First-principles data

Within PBE, monoclinic Sn3HfO8 in P2/m is found to have a volume of 12.6 Å³/atom. SrCoSeO2 in P4/mmm (on the lattice of SrCoSO2) was studied in PBE, where its calculated band-gap energy equals 0.00 eV.